Simulation summary

SevenNet-l3i5 (machine-learned potential) run on orthorhombic Nb3MoCoNiCu2 (Pmm2, No. 25) (remark: doubtful: it relaxed to a cell whose proportions differ from the given one's by over 8%) finished: mixing energy relative to Nb3MoCo2Cu2 and Nb3MoNi2Cu2 in the P4mm structure = -6.859 meV atom⁻¹